Relaxed structures from a DFT study of the reaction Si2Cl6 → SiCl3* + SiCl3* (dissociative adsorption; SiCl3 = trichlorosilyl) on bare GaN(10-10)

They can include metastable forms, forms that only their symmetry keeps from distorting, and reference structures, such as a clean host or a free molecule. Many lattices were held, and may come from another functional. Learned potentials proposed many of the starting structures, and made any amorphous part.

A slab (6 Cl, 48 Ga, 48 N and 2 Si atoms), relaxed in r2SCAN+rVV10 with the first 48 atoms held:
104
Lattice="10.8451 0 0 -4.9375 9.0948 0 0 0 27.5" pbc="T T F"
N 8.517 0.959 6
N 0.464 2.475 6
N 3.256 3.991 6
N 6.048 5.507 6
N -2.005 7.022 6
N 0.787 8.538 6
Ga 1.319 0.9 6.248
Ga 4.111 2.416 6.248
Ga 6.903 3.932 6.249
Ga -1.15 5.448 6.248
Ga 1.642 6.963 6.248
Ga 4.434 8.479 6.248
Ga 6.825 0.746 6.797
Ga -1.228 2.262 6.797
Ga 1.564 3.777 6.797
Ga 4.356 5.293 6.797
Ga -3.697 6.809 6.797
Ga -0.904 8.325 6.797
N 3.105 0.939 6.881
N 5.897 2.455 6.882
N -2.155 3.97 6.882
N 0.637 5.486 6.881
N 3.429 7.002 6.881
N -4.624 8.518 6.881
N 7.118 0.207 8.729
N -0.935 1.723 8.729
N 1.857 3.238 8.729
N 4.649 4.754 8.729
N -3.404 6.27 8.729
N -0.612 7.786 8.729
Ga -0.011 0.02 8.779
Ga 2.781 1.536 8.779
Ga 5.574 3.052 8.779
Ga -2.48 4.567 8.779
Ga 0.313 6.083 8.779
Ga 3.105 7.599 8.779
N 1.699 0.199 9.649
Ga 8.215 1.515 9.622
N 4.491 1.715 9.649
Ga 0.163 3.03 9.622
N 7.283 3.232 9.65
Ga 2.955 4.546 9.622
N -0.77 4.747 9.649
Ga 5.747 6.062 9.622
N 2.023 6.262 9.649
Ga -2.306 7.577 9.622
N 4.815 7.778 9.649
Ga 0.486 9.093 9.622
Ga 1.404 0.755 11.516
N 8.494 0.959 11.502
Ga 4.182 2.281 11.494
N 0.469 2.469 11.488
Ga 6.979 3.785 11.509
N 3.254 3.99 11.472
Ga -1.085 5.311 11.5
N 6.056 5.504 11.475
Ga 1.717 6.827 11.5
N -1.999 7.036 11.485
Ga 4.515 8.35 11.502
N 0.781 8.536 11.484
Ga 4.336 5.336 12.331
Ga 6.784 0.743 12.409
N 3.116 0.982 12.431
Ga 9.596 2.292 12.358
N 5.865 2.458 12.419
Ga 1.552 3.812 12.357
N 8.67 3.995 12.398
N 0.618 5.507 12.374
Ga -3.702 6.844 12.365
N 3.417 7.043 12.382
Ga -0.909 8.357 12.403
N -4.636 8.545 12.399
N 4.655 4.718 14.187
N -3.39 6.248 14.247
N 7.073 0.193 14.324
Ga 2.765 1.473 14.305
N 9.921 1.69 14.254
Ga 5.629 3.046 14.267
N 1.906 3.214 14.263
Ga -2.459 4.546 14.325
Ga 0.31 6.061 14.27
Ga 3.128 7.594 14.299
N -0.619 7.79 14.25
Ga -4.918 9.076 14.331
Ga 8.135 1.655 14.898
Ga 0.103 3.164 14.878
Ga 2.883 4.721 14.923
Ga 5.664 6.193 14.854
Ga -2.373 7.678 15.023
N 1.699 0.202 15.133
N 7.278 3.244 15.13
N -0.755 4.739 15.096
N 2.001 6.305 15.051
N 4.814 7.772 15.127
N 4.514 1.716 15.331
Ga 0.501 8.939 15.327
Si 4.379 2.231 16.947
Cl 3.896 4.271 17.189
Cl -1.874 7.002 17.329
Si 0.198 7.655 17.558
Cl 2.849 1.387 17.961
Cl 6.121 2.115 17.98
Cl 1.108 5.87 17.981
Cl 0.152 8.468 19.447
